* (011)-oriented Sr4ZrN4 surface [P-1]: DFT-r2SCAN surface energy 0.9 J/m²
* Ag2CuSbSe4 [I-4]: DFT-HSE06 calculated least direct gap 0.29 eV